First-principles data

| Compound | Space group | Case | Theory | Remark | E$_{surf}$ [J/m^2] | experimental value |
|---|---|---|---|---|---|---|
| Ga$_5$Ge | Cmmm | (1 1 0)-oriented surface | r2SCAN meta-GGA | perhaps lowered by a distortion | 0.35 | - |
| CdZn$_2$O$_3$ | Cmc2$_1$ | (0 1 0)-oriented surface | r2SCAN meta-GGA | - | 1.02 | - |
| LaNi$_4$Pt | Cmmm | (1 3 1)-oriented surface | r2SCAN meta-GGA | - | 1.82 | - |
| Ta$_3$Si | P4$_2$/n | (2 1 0)-oriented surface | r2SCAN meta-GGA | - | 2.77 | - |
| Mg$_3$Mo$_2$O$_9$ | Pnma | (1 0 1)-oriented surface | r2SCAN meta-GGA | - | 0.67 | - |
| Ta$_3$Se$_4$ | R$\bar{3}$ | (10$\bar{1}$1)-oriented surface | r2SCAN+rVV10 | - | 0.56 | - |
| BaAuAs | P6$_3$/mmc | (11$\bar{2}$4)-oriented surface | r2SCAN meta-GGA | - | 0.62 | - |
| AgZn$_2$GaS$_4$ | I$\bar{4}$ | (1 0 2)-oriented surface | r2SCAN meta-GGA | - | 0.48 | - |
| SmIr3P | I4mm | (001) surface | r2SCAN meta-GGA | - | 2.07 | - |
| antiperovskite La3InN | Pm-3m | (110) surface | r2SCAN+rVV10 | - | 1.18 | - |
| thortveitite-type magnesium pyroarsenate | - | (1 1 0)-oriented surface | r2SCAN meta-GGA | - | 0.61 | - |
| La$_3$In$_4$Ge | I4/mcm | (2 1 1)-oriented surface | r2SCAN+rVV10 | - | 1.05 | - |
| Cu$_3$Au$_2$ | I4/mmm | (1 0 5)-oriented surface | r2SCAN meta-GGA | - | 1.29 | Cu0.6Au0.4 (alloy): mean surface energy 0.93 J/m² (1123 K) |
| HfZrN | Pmn21 | (101) surface | r2SCAN meta-GGA | - | 2.33 | - |
| LiNi$_4$Cu$_7$ | P$\bar{1}$ | (1 0 1)-oriented surface, non-spin-polarized | RPBE | - | 1.27 | - |
| dibromodichlorosilane (SiBr$_2$Cl$_2$) | P2$_1$/c | (2 3 $\bar{2}$)-oriented surface | r2SCAN+rVV10 | - | 0.09 | - |
| VCoAl | Cmcm | (0 1 0)-oriented surface, non-spin-polarized | DFT (PBEsol) | - | 2.24 | - |
| Bi$_{12}$MnIn$_3$O$_{28}$ | P1 | (3 0 1)-oriented surface | r2SCAN meta-GGA | - | 0.63 | - |
| LuPdGa$_2$ | Cmcm | (1 1 2)-oriented surface | r2SCAN meta-GGA | - | 1.38 | - |
| NiRh$_3$Zn$_4$ | P4/mmm | (0 0 1)-oriented surface, non-spin-polarized | r2SCAN meta-GGA | - | 2.02 | - |
| tetragonal Fe2B | I4/mcm | (110) surface | r2SCAN meta-GGA | - | 3.05 | - |
| face-centered cubic strontium | - | (1 1 1)-oriented surface | vdW-DF3-opt2 | - | 0.44 | - |
| Pr$_3$SnN | Pm$\bar{3}$m | (1 0 0)-oriented surface | r2SCAN meta-GGA | - | 0.87 | - |
| titanium (Ti) | P4$_1$32 | (2 2 1)-oriented surface | r2SCAN meta-GGA | - | 1.94 | Ti (P63/mmc): mean surface energy 1.7 J/m² |